Simulation summary

Boltzmann equation in r2SCAN+U gives RbCuO (rubidium copper oxide) (space group I4/mmm) (temperature: 300) a mean lattice thermal conductivity at 300 K by the Boltzmann equation in r2SCAN+U of 1.98 W/(m K), a lattice thermal conductivity in its worst direction at 300 K by the Boltzmann equation in r2SCAN+U of 1.94 W/(m K), a ratio of the best direction's lattice thermal conductivity to the worst's at 300 K by the Boltzmann equation in r2SCAN+U of 1.06, a mean width of the phonons, as a share of their frequency, in r2SCAN+U at 300 K of 3.7 % and a share of the lattice thermal conductivity that is tunnelling between modes in r2SCAN+U at 300 K of 9 %.

r2SCAN's bands with HSE06's correction to the gap (with spin-orbit coupling) gives Ag2MgSnTe4 (space group I-4) (temperature: 900, carriers: electrons, doping: 19) a calculated band gap with spin-orbit coupling of 0.91 eV.

phonons alone in r2SCAN, at 300 K gives NaAu2Tl (space group Pmma) a mean free path of electrons at 300 K in r2SCAN of 7.3 nm.

anisotropic Eliashberg theory in r2SCAN predicts that PdZnAs (palladium zinc arsenide) (space group F-43m) has a superconducting temperature by anisotropic Eliashberg theory in r2SCAN of 6.3 K.

r²SCAN predicts that WRh2 (space group Cmcm) has a resistivity times mean free path of 9.6 10⁻¹⁶ Ω m², a resistivity times mean free path, along the best axis of 6.5 10⁻¹⁶ Ω m², a resistivity times mean free path, along the worst axis of 13.0 10⁻¹⁶ Ω m² and a spin polarisation of the current, negative for the minority spin of 0.00 %.

r2SCAN+U predicts that MnF$_2$ (manganese fluoride) (space group Pnma) has a bulk modulus of 109 GPa. Experimentally, MnF2 (rutile, P42/mnm) has a bulk modulus of 89 GPa (ultrasonic).

r2SCAN+rVV10 predicts that Cs5InPb8 (space group R-3m) (temperature: 300) has a lattice thermal conductivity in its best direction at 300 K by the Boltzmann equation in r2SCAN of 0.23 W/(m K), a mean lattice thermal conductivity with one isotope of each element at 300 K by the Boltzmann equation in r2SCAN of 0.21 W/(m K), a share of the heat-carrying phonons' scattering that is by four-phonon collisions at 300 K by the Boltzmann equation in r2SCAN of 16.6 %, a free path beyond which half of the heat is carried at 300 K by the Boltzmann equation in r2SCAN of 12.0 nm, a lattice thermal conductivity along a at 300 K by the Boltzmann equation in r2SCAN of 0.23 W/(m K) and a lattice thermal conductivity along b at 300 K by the Boltzmann equation in r2SCAN of 0.23 W/(m K).

r2SCAN's bands fitted to HSE06's (with spin-orbit coupling) gives Zn2Mo3O8 (space group P63mc) (temperature: 900, bands: hse06, carriers: electrons, doping: 19) a band gap of the bands used, in HSE06 with spin-orbit coupling of 2.91 eV.

r2SCAN+DMFT at 600 K with no U on the anions, paramagnetic, at long wavelengths gives MgCr$_2$O(PO$_4$)$_2$ (space group Pnma) a long-wave refractive index by DMFT of 1.84.

rev-vdW-DF2 predicts that PbTe (lead telluride) (space group Cmcm) has a net magnetic moment of 0.00 μB/atom.

r²SCAN gives cubic Laves phase CaAl$_2$ a calculated band gap of 0.00 eV.

r²SCAN predicts that WC-type ZrSe has a bulk modulus of 126 GPa.

r2SCAN+rVV10 gives Rb$_2$BeSnTe$_4$ (rubidium beryllium tin telluride) (space group C2/c) a bulk modulus of 19 GPa.

r2SCAN, from the Fermi surface gives ordered ZnGa$_{0.5}$Al$_{0.5}$ (space group P4/mmm) a mean plasma frequency of 11.68 eV.

r2SCAN+rVV10 predicts that intermetallic In$_4$Bi$_3$ (space group Cmcm) has a calculated band gap of 0.00 eV.

r2SCAN+rVV10 gives Ta$_2$SiTe$_4$(010) (space group P-1) a surface energy of 0.17 J/m2.

r²SCAN predicts that Rb$_4$Pt$_3$S$_5$ (rubidium platinum sulfide) (space group P6$_3$/mcm) has a density of 5.55 g/cm³ and a cohesive energy of 3.87 eV/atom.

r2SCAN+U+rVV10 predicts that CuMg3O4 (space group P4122) has a bulk modulus of 170 GPa.

r2SCAN+rVV10 gives Pt$_3$Ge$_2$Sb (space group Cmcm) a formation energy of -0.41 eV/atom.

r2SCAN, from the optical spectrum predicts that intermetallic Tb$_4$HfAl$_{15}$ (space group R-3m) has a plasma energy of the free electrons of 3.98 eV.

the Bethe-Salpeter equation (on r2SCAN's bands) predicts that Mg$_{11}$Zn(NO$_3$)$_2$(OH)$_{14}$F$_8$ (space group P1) has a binding energy of the lowest singlet exciton by the Bethe-Salpeter equation of 3.500 eV, a height of the lowest singlet exciton above the lowest triplet of 458.4 meV and a separation of the lowest singlet from the first that isn't dark of 2674 meV.

r2SCAN+rVV10 predicts that AgAlTeS (space group Cc) has an electrons' distance to the next band at their edge of 0.46 eV, a holes' least distance to the next band, among the states near their edge of 0.33 eV, a hole mass in the lightest direction of 0.34 mₑ, a hole mass in the heaviest direction of 1.57 mₑ, a distance from the holes' edge to the other spin's of 0.00 eV and a holes' distance to the next band at their edge of 0.42 eV.

GGA-PBEsol gives Fe$_3$AlTe$_2$ (iron aluminum telluride) (space group P6$_3$/mmc) a volume of 18.6 Å³/atom.

Boltzmann equation in r2SCAN gives BaMnAsF (space group P4/nmm) a share of the lattice thermal conductivity that is tunnelling between modes at 300 K by the Boltzmann equation in r2SCAN of 1.50 % and a mean width of the phonons, as a share of their frequency, at 300 K by the Boltzmann equation in r2SCAN of 1.19 %.